Computed values

| compound | symmetry | case | functional | surface energy per unit area [J/m²] |
|---|---|---|---|---|
| Ag-In-Ga compound Ag$_3$In$_8$Ga | C2 | (021) surface plane | DFT-PBEsol | 0.65 |
| rhenium sulfide selenide | C2/c | (001) surface plane | r²SCAN+rVV10 | 0.17 |